DFT results

According to r2SCAN, the sodium neptunium oxide Na5NpO6 in C2/m (+0.75% biaxial strain parallel to (100)) (remark: without LO-TO splitting) has a top optical phonon of 682 cm⁻¹.

According to MACE-MPA-0 (machine-learned potential), the chromium silicide Cr5Si in P-3m1 (remark: without LO-TO splitting) has a top optical phonon of 358 cm⁻¹.

According to HSEsol, intermetallic MgGa6Al in P4/mmm (remark: without LO-TO splitting) has a top optical phonon of 236 cm⁻¹.

At the vdW-DF3-opt1 level, HgAsSb in P3m1 (remark: without LO-TO splitting) shows a top optical phonon of 176 cm⁻¹.

According to PET-OMat-S (machine-learned potential), the titanium chromium aluminum carbide TiCrAlC in P-3m1 (remark: without LO-TO splitting) has a top optical phonon of 681 cm⁻¹.

According to PET-OMat-S (machine-learned potential), intermetallic Hf8NiAg3 in P4/mmm (remark: without LO-TO splitting) has a top optical phonon of 162 cm⁻¹.

At the MACE-MPA-0 (machine-learned potential) level, intermetallic HfCo7 in P-6m2 (remark: without LO-TO splitting) shows a top optical phonon of 247 cm⁻¹.

At the vdW-DF level, LaHI2 in P6_3/mmc (remark: without LO-TO splitting) shows a top optical phonon of 798 cm⁻¹.

At the rVV10 level, C2H8IN in C2/m (under 3 GPa) (remark: without LO-TO splitting) shows a top optical phonon of 3084 cm⁻¹.

At the PET-MAD-S 1.6 (machine-learned potential) level, SrCaIn2Al2Te8 in P422 (remark: without LO-TO splitting) shows a top optical phonon of 327 cm⁻¹.

According to PBEsol, intermetallic Pt5CuAl4 in P4/mmm (remark: without LO-TO splitting) has a top optical phonon of 365 cm⁻¹.

At the PET-OMAD-S (machine-learned potential) level, the lithium silver yttrium selenide Li3AgY4Se8 in P-3m1 (remark: without LO-TO splitting) shows a top optical phonon of 327 cm⁻¹.

At the rVV10 level, C8H4Cl2N2 in C2/c (under 2 GPa) (remark: without LO-TO splitting) shows a top optical phonon of 3125 cm⁻¹.

According to HSE06, intermetallic TaNi in Pnma (remark: without LO-TO splitting) has a top optical phonon of 274 cm⁻¹.

According to SevenNet-l3i5 (machine-learned potential), the hafnium tantalum ruthenium nitride Hf3Ta2RuN6 in P3m1 (remark: without LO-TO splitting) has a top optical phonon of 737 cm⁻¹.

According to PBEsol, Zr8NiRuGa2 in P422 (remark: without LO-TO splitting) has a top optical phonon of 226 cm⁻¹.

According to PBEsol, intermetallic SrMg2La in Fm-3m (remark: without LO-TO splitting) has a top optical phonon of 190 cm⁻¹.

At the optPBE-vdW level, intermetallic ZrFeCoGa in F-43m (remark: without LO-TO splitting) shows a top optical phonon of 235 cm⁻¹.

At the HSE06+D3(BJ) level, Ca2N in R-3m (remark: without LO-TO splitting) shows a top optical phonon of 434 cm⁻¹.

At the PBEsol level, Ti2SiGeO8 in I-4m2 (remark: without LO-TO splitting) shows a top optical phonon of 975 cm⁻¹.

According to PET-OMat-S (machine-learned potential), Pb2Cu2Cr2TeS5 in Pm (remark: without LO-TO splitting) has a top optical phonon of 288 cm⁻¹.

At the PET-OMat-S (machine-learned potential) level, the titanium gallium carbide Ti6Ga2C in P4/mmm (remark: without LO-TO splitting) shows a top optical phonon of 694 cm⁻¹.

At the PBEsol level, Na2Ge4O9 in Pca21 (remark: without LO-TO splitting) shows a top optical phonon of 858 cm⁻¹.

At the LDA level, B2 CoFe in Pm-3m (remark: without LO-TO splitting) shows a top optical phonon of 250 cm⁻¹.